[r2SCAN] InP (space group F-43m, #216), periodically ordered alloy containing 1 Sn_In per 8 In lattice sites, In7SnP8 (F-43m), uncharged cell, stretched in the [111] direction with all other strains free to relax: In-P bond length (most elongated bond of this type) under a tensile strain of 12.5% = 2.820 angstrom, In-P bond length (most elongated bond of this type) under a tensile strain of 15% = 2.911 angstrom, In-P bond length (most elongated bond of this type) under a tensile strain of 17.5% = 3.057 angstrom, In-P bond length (most elongated bond of this type) under a tensile strain of 18.8% = 3.117 angstrom, In-P bond length (most elongated bond of this type) under a tensile strain of 20% = 3.239 angstrom